wurtzite GaN (space group P63mc), Mn on Ga's site next to Si on Ga's site, charge 0, spin 5/2, about Cs symmetry, nucleus: Ga with 4 N at 1.90 to 2.03 Å, 3.17 Å from the atom with the most spin, mean of 2 alike
functional: HSE
remark: the isotropic part lacks core polarization
principal ⁶⁹Ga hyperfine value (smallest in size): 8.05 MHz
principal ⁶⁹Ga hyperfine value (middle in size): 8.82 MHz
principal ⁶⁹Ga hyperfine value (largest in size): 10.3 MHz